Calculated properties

According to PBEsol, ZrTaN2 (C2/m) has a lowest zone-centre optic mode frequency (negative when imaginary) of 125.5 cm⁻¹. When NaF (Fm-3m) is measured, the band gap is 11.5 eV (approximate value). At the HSE06@PBE level, rock-salt sodium fluoride (Fm-3m) shows a calculated widest band gap in the vicinity of the Fermi level of 8.514 eV and a calculated E_LUMO − E_HOMO of 8.514 eV. According to PBEsol, a neutral In-on-Al antisite (site 2 of 2) in In₂Ga₃Al₂As₇ (P1) (28-atom simulation cell) has a mean radial shift ⟨Δr⟩ of the defect's first neighbours (negative if inward) of 0.129 Å and a maximum change in position of a host atom of 0.140 Å. At the PBE level, GaAl₂Sb₃ (11-20) (P3m1) (film thickness 6.6 Å) shows an ionization energy of 4.80 eV. At the PBE level, a Nb atom occupying a W lattice site (site 2 of 3) in WMoSi₄ (P2) (on 1 of 6 sublattice sites) (remark: doubtful: it includes the strain energy of another functional's geometry) shows a substitutional energy of -0.93 eV. According to r²SCAN, NaAgSc₂Se₄ (P4/mmm) has an electronic density of states near the Fermi level (within about 0.4 eV) of 0.220 states/eV per atom. At the B3LYP level, the (010) surface of wolframite-type ScTaO4 (P2/c) (5.7 Å film) shows a calculated band-gap energy of 6.00 eV. At the r²SCAN level, a F atom occupying an O lattice site (next to 2 Ti) in Ba₂TiNbO₆ (Cmmm) (on 1 of 18 sublattice sites) shows a substitutional energy of -0.34 eV. At the HSE06@PBE level, K3TaO8 (I-42m) shows a calculated widest band gap in the vicinity of the Fermi level of 5.516 eV and a calculated E_LUMO − E_HOMO of 5.516 eV. According to PBE, LaPd₂In (P6₃/mmc) has an electronic density of states near the Fermi level (within about 0.4 eV) of 0.528 states/eV per atom. According to vdW-DF-cx, AuCuIn₄ (I422) (remark: doubtful: it includes the strain energy of another functional's geometry) has a formation energy from the elements of -0.06 eV atom⁻¹. According to PBEsol, a N atom occupying an O lattice site in Al₆O (R-3m) (on 1 of 4 sublattice sites) has a calculated E_LUMO − E_HOMO of 0.000 eV. According to PBEsol, Pb₂SSe (11-20) (R-3m) (film thickness 10.6 Å) has an average distance from each atom to its closest neighbor of 2.854 Å, a slab thickness between the outermost nuclei of 8.463 Å and a minimum atomic pair distance r_min of 2.789 Å. According to SCAN, a neutral vanadium-site vacancy in TiVCu₃In₃ (P4mm) (32-atom simulation cell, with respect to the elemental phases) (remark: doubtful: it includes the strain energy of another functional's geometry) has a defect formation enthalpy ΔH_f of -1.43 eV. According to PBE+D3(BJ), an ultrathin sheet of FeOCl-type zirconium nitride bromide (layer count 2) has a directional harmonic mean hole mass ⟨1/m_h*⟩⁻¹ of 0.496 m₀. According to CHGNet 0.3.0 (machine-learned potential), Ni₂SeS (11-20) (P-6m2) (film thickness 5.4 Å) has a specific surface energy of 0.18 J m⁻².